Computed values

Task: estimate the a fit to the RPA's screening (on r²SCAN's bands) result for PbB2O3F2 in #157.
Answer: inverse range of the screening 1.45 Å⁻¹